Calculated properties

| Crystal | Space group | Functional | Result |
|---|---|---|---|
| orthorhombic NbTa2ZrB4 | Pmm2, no. 25 | linear response in PBEsol | λ_e-ph 0.23 |
| Tl2Au2ThTe4 | C2/m | r2SCAN, of the electrons alone, at long wavelengths | Δn 0.427; real part of the refractive index 3.681 |
| MoZn7 | Fm-3m | r2SCAN meta-GGA | slope of wavenumber versus pressure for the highest mode at the Brillouin zone centre 4.60 cm⁻¹ per GPa; Grüneisen constant of the highest-wavenumber vibration at the Brillouin zone centre 2.22; γ_min for Γ-point modes with ω > 50 cm⁻¹ 1.38; bulk modulus from hydrostatic compression 118 GPa; frequency of the highest optical mode at q = 0 neglecting LO–TO splitting 244 cm^-1 |
| orthorhombic BaO4H2 | Pccn, no. 56 | r2SCAN meta-GGA | formation energy per atom -1.20 eV/atom |